{"compound": "Ba6SSe2Te3", "space_group": "C2/m", "method": "r2SCAN+rVV10 shifted to the HSE06 gap", "n(0)": 2.27, "ε_inf": 5.13, "refractive index at 589 nm": 2.44, "optical birefringence (λ → ∞)": 0.007, "Δn(589 nm)": 0.002, "lowest photon energy with direct absorption coefficient α_dir ≥ 1 μm⁻¹ [eV]": 2.70}
{"compound": "Br8Ca2CdSr", "space_group": "P2/m", "method": "r2SCAN+rVV10 shifted to the HSE06 gap", "n(0)": 1.82, "ε_inf": 3.30, "refractive index at 589 nm": 1.85, "optical birefringence (λ → ∞)": 0.021, "Δn(589 nm)": 0.021, "V-number": 30}
{"compound": "anti-Ruddlesden-Popper OP2Sr4", "method": "r2SCAN+rVV10 shifted to the HSE06 gap", "n(0)": 2.51, "ε_inf": 6.28, "refractive index at 589 nm": 2.91, "optical birefringence (λ → ∞)": 0.084, "Δn(589 nm)": 0.299, "lowest photon energy with direct absorption coefficient α_dir ≥ 1 μm⁻¹ [eV]": 1.99}
{"compound": "Bi2MgTiO6 (bismuth magnesium titanate)", "space_group": "P2_1/c", "method": "r2SCAN shifted to the HSE06 gap + SOC", "n(0)": 2.54, "ε_inf": 6.47, "refractive index at 589 nm": 2.70, "optical birefringence (λ → ∞)": 0.063, "Δn(589 nm)": 0.077, "V-number": 13}
{"compound": "K2PdS8O26", "space_group": "P-1", "method": "r2SCAN shifted to the HSE06 gap", "n(0)": 1.60, "ε_inf": 2.56, "refractive index at 589 nm": 1.62, "optical birefringence (λ → ∞)": 0.067, "Δn(589 nm)": 0.077, "V-number": 47}
{"compound": "Cl6FeSnTl2", "space_group": "P-1", "method": "r2SCAN+U+rVV10 shifted to the HSE06 gap", "n(0)": 2.07, "ε_inf": 4.30, "refractive index at 589 nm": 2.16, "optical birefringence (λ → ∞)": 0.033, "Δn(589 nm)": 0.037, "V-number": 17}
{"compound": "F6Sr2Zn", "space_group": "Cmce", "method": "r2SCAN shifted to the HSE06 gap", "n(0)": 1.49, "ε_inf": 2.22, "refractive index at 589 nm": 1.50, "optical birefringence (λ → ∞)": 0.018, "Δn(589 nm)": 0.018, "V-number": 100}
{"compound": "F9Li2Rb3Ti", "space_group": "P-3m1", "method": "r2SCAN shifted to the HSE06 gap", "n(0)": 1.49, "ε_inf": 2.21, "refractive index at 589 nm": 1.50, "optical birefringence (λ → ∞)": 0.005, "Δn(589 nm)": 0.006, "V-number": 68}
{"compound": "FeSb3(PO4)4", "space_group": "Pm", "method": "r2SCAN+U shifted to the HSE06 gap", "n(0)": 1.92, "ε_inf": 3.68, "refractive index at 589 nm": 2.00, "optical birefringence (λ → ∞)": 0.130, "Δn(589 nm)": 0.122, "lowest photon energy with direct absorption coefficient α_dir ≥ 1 μm⁻¹ [eV]": 2.21}
{"compound": "C16H12ClN3S", "space_group": "P-1", "method": "r2SCAN+rVV10 shifted to the HSE06 gap", "n(0)": 1.99, "ε_inf": 3.95, "refractive index at 589 nm": 2.17, "optical birefringence (λ → ∞)": 0.796, "Δn(589 nm)": 1.141, "lowest photon energy with direct absorption coefficient α_dir ≥ 1 μm⁻¹ [eV]": 2.88}
{"compound": "Cs2Mn(SO4)2·6H2O", "space_group": "P2_1/c", "method": "r2SCAN+U shifted to the HSE06 gap", "n(0)": 1.52, "ε_inf": 2.30, "refractive index at 589 nm": 1.53, "optical birefringence (λ → ∞)": 0.011, "Δn(589 nm)": 0.011, "V-number": 77, "experiment": "refractive index 1.4946 (Tutton salt, single crystal, at 589.3 nm, least principal value, 298 K, prism method), size of the birefringence 0.0079 (monoclinic Tutton's salt, single crystal, at 589 nm)"}
{"compound": "H2NpO6P2", "space_group": "C2/m", "method": "r2SCAN+rVV10 shifted to the HSE06 gap", "n(0)": 1.68, "ε_inf": 2.82, "refractive index at 589 nm": 1.70, "optical birefringence (λ → ∞)": 0.079, "Δn(589 nm)": 0.085, "V-number": 50}
{"compound": "Sr6Si2NF", "space_group": "Fm-3m", "method": "r2SCAN+rVV10 shifted to the HSE06 gap", "n(0)": 3.91, "ε_inf": 15.3, "refractive index at 589 nm": 3.26, "lowest photon energy with direct absorption coefficient α_dir ≥ 1 μm⁻¹ [eV]": 0.39, "calculated onset energy in excess of the band gap Eg [eV]": 0.00, "lowest photon energy with direct absorption coefficient α_dir ≥ 10 μm⁻¹ [eV]": 1.09}
{"compound": "C15H18ClNO", "space_group": "P-1", "method": "r2SCAN+rVV10 shifted to the HSE06 gap", "n(0)": 1.73, "ε_inf": 2.98, "refractive index at 589 nm": 1.76, "optical birefringence (λ → ∞)": 0.226, "Δn(589 nm)": 0.253, "V-number": 30}
{"compound": "Ca4H2O5", "space_group": "P-3m1", "method": "r2SCAN+rVV10 shifted to the HSE06 gap", "n(0)": 1.75, "ε_inf": 3.05, "refractive index at 589 nm": 1.77, "optical birefringence (λ → ∞)": 0.011, "Δn(589 nm)": 0.013, "V-number": 46}
{"compound": "AgCuTe3Zr", "space_group": "C2/m", "method": "r2SCAN+rVV10 shifted to the HSE06 gap", "n(0)": 3.65, "ε_inf": 13.3, "refractive index at 589 nm": 3.96, "optical birefringence (λ → ∞)": 0.356, "Δn(589 nm)": 0.579, "lowest photon energy with direct absorption coefficient α_dir ≥ 1 μm⁻¹ [eV]": 0.81}
{"compound": "BiCa4O13P3", "space_group": "P2_1/m", "method": "r2SCAN shifted to the HSE06 gap + SOC", "n(0)": 1.78, "ε_inf": 3.16, "refractive index at 589 nm": 1.80, "optical birefringence (λ → ∞)": 0.047, "Δn(589 nm)": 0.052, "V-number": 42}
{"compound": "half-Heusler RhSbTh", "method": "r2SCAN+rVV10 shifted to the HSE06 gap", "n(0)": 4.05, "ε_inf": 16.4, "refractive index at 589 nm": 5.83, "lowest photon energy with direct absorption coefficient α_dir ≥ 1 μm⁻¹ [eV]": 1.66, "calculated onset energy in excess of the band gap Eg [eV]": 0.47, "lowest photon energy with direct absorption coefficient α_dir ≥ 10 μm⁻¹ [eV]": 1.77}
{"compound": "Cu2MgS4Si", "space_group": "I-42m", "method": "r2SCAN shifted to the HSE06 gap", "n(0)": 2.39, "ε_inf": 5.71, "refractive index at 589 nm": 2.51, "optical birefringence (λ → ∞)": 0.059, "Δn(589 nm)": 0.076, "V-number": 15}
{"compound": "Na2MnP2O7 (sodium manganese pyrophosphate)", "space_group": "P-1", "method": "r2SCAN+U shifted to the HSE06 gap", "n(0)": 1.60, "ε_inf": 2.55, "refractive index at 589 nm": 1.61, "optical birefringence (λ → ∞)": 0.018, "Δn(589 nm)": 0.019, "V-number": 69}
{"compound": "FeNbTe3", "space_group": "P2_1/m", "method": "r2SCAN+rVV10 shifted to the HSE06 gap", "n(0)": 5.57, "ε_inf": 31.0, "refractive index at 589 nm": 3.47, "optical birefringence (λ → ∞)": 3.253, "Δn(589 nm)": 0.946, "lowest photon energy with direct absorption coefficient α_dir ≥ 1 μm⁻¹ [eV]": 0.47}
{"compound": "(C12H14N2)Br2", "space_group": "P-1", "method": "r2SCAN+rVV10 shifted to the HSE06 gap", "n(0)": 1.79, "ε_inf": 3.21, "refractive index at 589 nm": 1.85, "optical birefringence (λ → ∞)": 0.271, "Δn(589 nm)": 0.292, "V-number": 17}
{"compound": "Ca8AuAs5", "space_group": "I-4", "method": "r2SCAN+rVV10 shifted to the HSE06 gap", "n(0)": 3.16, "ε_inf": 10.0, "refractive index at 589 nm": 3.98, "optical birefringence (λ → ∞)": 0.096, "Δn(589 nm)": 0.232, "lowest photon energy with direct absorption coefficient α_dir ≥ 1 μm⁻¹ [eV]": 1.67}
{"compound": "LuTeI", "space_group": "P3m1", "method": "r2SCAN+rVV10 shifted to the HSE06 gap", "n(0)": 2.47, "ε_inf": 6.09, "refractive index at 589 nm": 2.67, "optical birefringence (λ → ∞)": 0.163, "Δn(589 nm)": 0.252, "lowest photon energy with direct absorption coefficient α_dir ≥ 1 μm⁻¹ [eV]": 3.29}
{"compound": "AuI4In", "space_group": "I-4", "method": "r2SCAN shifted to the HSE06 gap + SOC", "n(0)": 2.29, "ε_inf": 5.25, "refractive index at 589 nm": 2.56, "optical birefringence (λ → ∞)": 0.001, "Δn(589 nm)": 0.036, "lowest photon energy with direct absorption coefficient α_dir ≥ 1 μm⁻¹ [eV]": 2.16}
{"compound": "CsTl2MoCl8", "space_group": "P2/m", "method": "r2SCAN+U+rVV10 shifted to the HSE06 gap", "n(0)": 3.06, "ε_inf": 9.35, "refractive index at 589 nm": 1.83, "optical birefringence (λ → ∞)": 1.550, "Δn(589 nm)": 0.766, "lowest photon energy with direct absorption coefficient α_dir ≥ 1 μm⁻¹ [eV]": 0.48}
{"compound": "kuznetsovite (AsClHg3O4)", "method": "r2SCAN shifted to the HSE06 gap", "n(0)": 2.25, "ε_inf": 5.08, "refractive index at 589 nm": 2.39, "V-number": 11, "lowest photon energy with direct absorption coefficient α_dir ≥ 1 μm⁻¹ [eV]": 3.47, "calculated onset energy in excess of the band gap Eg [eV]": 0.13}
{"compound": "InAlSb2", "space_group": "I-42d", "method": "r2SCAN+rVV10 shifted to the HSE06 gap", "n(0)": 3.39, "ε_inf": 11.5, "refractive index at 589 nm": 4.37, "optical birefringence (λ → ∞)": 0.031, "Δn(589 nm)": 0.043, "lowest photon energy with direct absorption coefficient α_dir ≥ 1 μm⁻¹ [eV]": 1.40}
{"compound": "rhombohedral perovskite lanthanum chromite", "method": "r2SCAN+U shifted to the HSE06 gap", "n(0)": 2.17, "ε_inf": 4.72, "refractive index at 589 nm": 2.22, "optical birefringence (λ → ∞)": 0.041, "Δn(589 nm)": 0.043, "V-number": 35}
{"compound": "AlCdF6Rb", "space_group": "Imma", "method": "r2SCAN shifted to the HSE06 gap", "n(0)": 1.43, "ε_inf": 2.05, "refractive index at 589 nm": 1.44, "optical birefringence (λ → ∞)": 0.008, "Δn(589 nm)": 0.008, "V-number": 96}
{"compound": "I8Na6Pb", "space_group": "Fm-3m", "method": "r2SCAN shifted to the HSE06 gap + SOC", "n(0)": 2.01, "ε_inf": 4.03, "refractive index at 589 nm": 2.11, "V-number": 12, "lowest photon energy with direct absorption coefficient α_dir ≥ 1 μm⁻¹ [eV]": 3.52, "calculated onset energy in excess of the band gap Eg [eV]": 0.29}
{"compound": "NH4Fe(HPO3)2", "space_group": "P63mc", "method": "r2SCAN+U+rVV10 shifted to the HSE06 gap", "n(0)": 1.68, "ε_inf": 2.83, "refractive index at 589 nm": 1.71, "optical birefringence (λ → ∞)": 0.064, "Δn(589 nm)": 0.074, "V-number": 28}